{"compound": "Ca2HfSnO6", "space_group": "P21/c", "method": "SevenNet-l3i5+D3(BJ) (machine-learned potential)", "transverse speed of sound in a polycrystal [km/s]": 3.694, "elastic Debye temperature [K]": 525.6}
{"compound": "MgMo4Al", "space_group": "C2/m", "system": "neutral antisite Al on the Mg sublattice, 36-atom host supercell, chemical potentials taken from the elemental phases", "method": "PBE", "remark": "doubtful: it includes the strain energy of another functional's geometry", "defect formation energy [eV]": -1.7}
{"compound": "TaNbCo6", "space_group": "P-6m2", "system": "neutral H in an interstitial position, 24-atom host supercell, chemical potentials taken from the elemental phases", "method": "r2SCAN+rVV10", "defect formation energy [eV]": -0.2}
{"compound": "Ga3AlP4", "space_group": "Amm2", "method": "HSE06@PBE", "calculated widest gap near the Fermi level [eV]": 2.278, "calculated gap between filled and empty levels [eV]": 2.278}